First-principles data

Formula & Symmetry & Case & Functional & Remark & Result \\
\hline
hexagonal GaN (gallium nitride) & P6$_{3}$mc & substitutional Si solute on the Ga site at the (0001) deformation fault (I2), q = +1 & HSE06 on r²SCAN geometries & not checked against measurements & dopant segregation energy at the site closest to the fault plane, taken from the side of the polar fault with the lower dopant energy, negative values meaning segregation is favored 0.094 eV; minimum segregation energy over sites near the planar fault, for the side of the polar fault on which the defect has the lower energy, negative if bound to the fault -0.005 eV \\
bond-breaking step MoO(C$_{6}$H$_{6}$)* → Mo(C$_{6}$H$_{6}$)* + O* on oxygen-precovered molybdenum (110), 10.7 O nm⁻² & - & surface cell area 1.12 nm² & r²SCAN+rVV10//rev-vdW-DF2 & the same calculation in rev-vdW-DF2 missed its lab check on clean surfaces' barriers; the layer rearranges into a higher form than its reference, and a lower one may exist; the layer has a lower arrangement that the search missed; the barrier may be far too high, as the path may not begin at the reactant's lowest pose; only an estimate, as no saddle converged & energy barrier for the surface reaction from the adsorbed initial state 1.75 eV \\
elementary step CoH(PF$_{3}$)$_{4}$* → Co(PF$_{3}$)$_{4}$* + H* on CoAl(110) (Al/Co termination, PF$_{3}$ precoverage 1.9 nm⁻²) & - & surface cell area 1.6 nm² & optB88-vdW//rev-vdW-DF2 & the same calculation in rev-vdW-DF2 missed its lab check on clean surfaces' barriers; the program warned about an electronic state & energy barrier for the surface reaction from the adsorbed initial state 0.40 eV; apparent activation energy relative to the gas-phase reactant -0.55 eV; ΔE$_{TS}$ relative to the clean surface (gas-phase reference for both) -0.11 eV \\
gas-phase dissociation Si(SiMe3)Cl2 → Si(SiMe3)Cl + Cl & - & - & B2GP-PLYP-D3(BJ)//ωB97X-D3(BJ) & not checked against measurements & bond dissociation energy D_0 3.76 eV \\
MoNi3 & Pmmn & r2SCAN structure, axes a < c < b & PBEsol + Boltzmann transport with a constant relaxation time & the same calculation in r2SCAN missed its lab check on Hall coefficients for a constant mean free path; a component's sign depends on the scattering that is assumed; so anisotropic that a polycrystal's value can lie far from the mean & weak-field ordinary Hall coefficient at 295 K with the magnetic field along the a axis 3.12 ×10⁻¹⁰ m³/C; low-field Hall coefficient R$_{0}$ for H ∥ b at T = 295 K 1.75 ×10⁻¹⁰ m³/C; weak-field ordinary Hall constant at 295 K for a c-axis field (positive if hole-like) 0.784 ×10⁻¹⁰ m³/C; direction-averaged ordinary low-field Hall coefficient R$_{H}$ at 295 K (negative for electrons) 1.88 ×10⁻¹⁰ m³/C \\
an isolated pair of neutral Co and Ba atoms & - & lowest electronic state found, the interaction energy over the bare nuclei's repulsion & scalar-relativistic r²SCAN & not checked against measurements; r2SCAN's free Co atom has a configuration that isn't the lowest in CCSD(T) & screening function at an interatomic distance of 1 Å 0.00657; screening function at an interatomic distance of 1.1 Å 0.00434; screening function at an interatomic distance of 1.2 Å 0.00286; screening function at an interatomic distance of 1.3 Å 0.00185; screening function at an interatomic distance of 1.4 Å 0.00116; screening function at an interatomic distance of 1.5 Å 0.000674 \\
α-quartz GeO2 & P3121 & Fe on Ge's site, with the pure elements as reservoirs & r²SCAN with HSE06 band edges & not checked against measurements & formation energy with the Fermi level at midgap 2.26 eV; thermodynamically stable charge state at E$_{F}$ = E$_{VBM}$ + E$_{g}$/2 0.00 e \\
lone Ag ad-atom on Cu(100) & - & - & RPBE & the same calculation in r2SCAN+rVV10 missed its lab check on barriers & E$_{a}$ for hopping along the fast-diffusion direction 0.342 eV \\
CH2C(CH2)O adsorbed on Ru(10-15) & - & - & optB88-vdW//rev-vdW-DF2 & the same calculation in rev-vdW-DF2 missed its lab check & formation energy relative to CH$_{4}$(g), H$_{2}$O(g) and H$_{2}$(g) 1.53 eV \\
wz-GaN with a cation-site Gd concentration of 16.7% & - & (0001) film biaxially strained by +2%, one Ga$_{40}$Gd$_{8}$N$_{48}$ SQS, P reversal in 48 f.u., lowest path found, path unconstrained & r²SCAN+rVV10 & 4f levels left out & transition-state cell volume normalized per cation site 25.53 Å^3; c/a at the transition state 1.560; calculated band-gap energy (at the transition state) 1.8 eV \\
SiClI$_{3}$ adsorbed on the (10-12) facet of NbSi$_{2}$ with Si as the terminating layer & - & - & rev-vdW-DF2 & - & minimum adsorbate–surface I–Nb distance 3.02 angstrom; minimum adsorbate–surface I–Si distance 3.14 angstrom; length of the Cl–Si bond in the adsorbed state 2.06 angstrom; d$_{max}$(Si-I) within the adsorbate 2.55 angstrom \\
amorphous SiO$_{2}$ slab terminated with OH at an areal density of 4.1 nm⁻² & - & etch step (*O)SiF3 + MeOH(g) → *OH + SiF3(OCH3)(g) (MeOH breaking the last Si-O back bond; once the site has reacted with 2 HF), initial coordination shell of the reacting Si: 3 F at 1.56, 1.57 and 1.57 Å plus 1 O at 1.60 Å, scissile bond 1.60 Å, supercell area 1.45 nm² & transition-state theory on HSE06-D3(BJ)//r²SCAN+rVV10 & r2SCAN+rVV10 missed its lab check on barriers; one patch of a glass that a learned potential made; one site of one small amorphous model; the surface is metastable, as it has a lower form & log₁₀ of the barrier-crossing rate (s⁻¹ per free site) from the gas phase at 25 °C and 1 Torr -7.8; log₁₀ of the barrier-crossing rate (s⁻¹ per free site) from the gas phase at 250 °C and 1 Torr -4.0; log₁₀ of the barrier-crossing rate (s⁻¹ per free site) from the gas phase at 600 °C and 1 Torr -1.8; log base 10 of the per-second reaction rate constant of the adsorbed species at 25 °C -4.9; log base 10 of the per-second reaction rate constant of the adsorbed species at 250 °C 3.0; log base 10 of the per-second reaction rate constant of the adsorbed species at 600 °C 7.3 \\
a-Al$_{2}$O$_{3}$ slab with 7.2 surface OH per nm² & - & reaction C4H10O3P* + H* → C4H10 + HO3P* at a full inhibitor layer of butylphosphonic acid (bound by BuPO3H2 + OH* → PC4H10O3* + H2O; 5.4 per nm²), 1.11 nm² supercell & ωB97M-V//r²SCAN+rVV10 & r2SCAN+rVV10 missed its lab check on layers' densities and losses; one patch of a glass that a learned potential made; other bonds change too; the slab has a lower form & ΔE$_{r}$ (products adsorbed on the surface) -1.37 eV; energy of reaction to the separated products -1.04 eV; desorption energy of the gaseous by-product 0.33 eV \\
the aqueous conversion of [Cu(CH3O3S)(H2O)5]⁺ (octahedral, doublet, ligand bound by 1 sulfuryl O) to [Cu(CH3O3S)(H2O)3]⁺ (square planar, doublet, ligand bound by 1 sulfuryl O) & - & balanced by liquid water; ligand, in any protonation state: methanesulfonate & ωB97M-V/SMD//B3LYP-D4 with no outer waters & not checked against measurements & ΔG° at 25 °C 22.0 kJ/mol \\
amorphous InGaZnO4 of low density (5.24 g/cm³) & - & O atom (neighbours Zn at 2.08 Å (which has 4 O), In at 2.16 Å (5 O), In at 2.17 Å (3 O), In at 2.28 Å (6 O); 3.81 Å from the defect) at an O vacancy holding one H (charge -1; as H on metal; the missing O was bonded to 2 In, 1 Ga and 1 Zn; nearest metals Zn at 1.8 Å, Ga at 1.9 Å, In at 2.0 Å, In at 2.6 Å and In at 3.8 Å) & LAK ΔSCF on r²SCAN geometries & not checked against measurements; a learned potential made the glass; it may ionize in a larger cell; metals trap two of the electrons, and in HSE06 such forms are almost never as stable as charge +1; without the cell's charged background, about 0.2 eV higher per unit of positive charge & O 1s binding energy relative to the average for oxygen in the defect-free film -0.87 eV \\
amorphous oxide of In and Zn in the atomic ratio 1:3 & - & Zn atom (bonded to 5 O at 1.97 to 2.19 Å), no defects, quench #4 & r2SCAN & such values missed their lab check; a learned potential made the glass & ⁶⁷Zn quadrupolar coupling constant C_Q 21.0 MHz; EFG asymmetry parameter η 0.27 \\